DFT results

crystal & case & method & remark & stable charge across the gap of Si0.75Ge0.25 [e] \\
\hline
a Si vacancy with added 4 H near the interface of SiO2 on Si0.75Ge0.25(001) strained to Si & 3.5 Å into the Si0.75Ge0.25 from interface 1 & HISS & one site in one model; shallow levels aren't counted & 0.00 \\